[r2SCAN-D4//ωB97X-D3(BJ)] CHClI2 → CClI2 + H (gas phase) (remark: not checked against measurements): bond dissociation energy at 0 K = 3.64 eV